Compound & Symmetry & Method & Result \\
\hline
cubic SbBr$_{4}$ (110) & #215 & r²SCAN+rVV10 & surface energy γ 0.00 J m⁻² \\
orthorhombic V$_{2}$LuLaO$_{6}$ & #31 & r²SCAN+U & bulk elastic modulus 192 GPa \\
Mg2Ni3O8 & C2/m & r²SCAN+U & density 4.68 g cm⁻³; energy relative to competing phases 74 meV per atom \\
tetragonal Zn$_{4}$Cu$_{5}$Pd$_{4}$Sr & #140 & r2SCAN & mean atomic volume 15.2 Å³/atom \\
trigonal IrOsRe$_{6}$ (01$\bar{1}$1) & #164 & r2SCAN & surface energy γ 3.56 J m⁻² \\
monoclinic aluminum antimonate & #13 & r2SCAN & shear modulus μ 130 GPa; Young's modulus E 327 GPa \\
tetragonal Cr$_{2}$SiO$_{5}$ & #141 & r2SCAN & formation energy -2.65 eV per atom \\
rhombohedral Mn$_{2}$K$_{3}$O$_{8}$ & #166 & PBEsol & density 2.96 g cm⁻³; energy relative to competing phases -29 meV per atom; density of states at the Fermi energy 0.54 per eV per atom \\